Computed values

formula; case; functional; remark; B-H bond length, charge state 0 [Å]; harmonic B-H stretch wavenumber, charge state 0 [cm^-1]; anharmonic B–H stretching frequency, charge state 0 [cm^-1]; harmonic ν(B-D) at q = 0 [cm^-1]; anharmonic B-deuterium stretching vibrational frequency in the 0 charge state [cm^-1]
near-interface V_N–H complex for h-BN on single-layer WSe2; 1.9 Å into the h-BN from interface 1; r2SCAN+rVV10; "one site in one model; its depth differs with its charge; this method missed its lab check"; 1.191; 2594; 2491; 1912; 1855